Calculated properties

[r2SCAN+rVV10] non-crystalline Hf–La–O–N (34.4 at.% Hf, 3.4 at.% La, 38.5 at.% O and 23.6 at.% N) (remark: a learned potential made the glass): material density = 9.684 g cm⁻³, Young's modulus = 158 GPa, ⟨CN_cation⟩ = 6.09, average bond length = 2.174 Å, energy of formation from the elements = -2.95 eV per atom
[r2SCAN] amorphous Co57Fe31B12 (remark: a learned potential made the glass): material density = 8.163 g cm⁻³, average CN = 12.5, average bond length = 2.475 Å, energy of formation from the elements = 0.0365 eV per atom